Q: What does PET-MAD corrected by r²SCAN+U, by classical dynamics give for La3Bi5O12 in I213 (element: O, temperature: 1200, vacancies: 2)?
A: The log₁₀ D*(O) (value or upper bound, 1200 K, 2% O vacancies, MD with a DFT-corrected MLIP) is -5.25 cm²/s, the base-10 logarithm of the partial ionic conductivity of oxygen at 1200 K with 2% of O sites unoccupied (value or upper bound) is 0.17 log₁₀ of S/cm and the Arrhenius activation energy of oxygen diffusivity with 2% of oxygen sites unoccupied from MD simulations using a DFT-corrected machine-learning potential is 0.54 eV.